First-principles data

When CoVO4 in Cc (no spin) is calculated with r2SCAN+U, the formation energy is -1.8 eV per atom.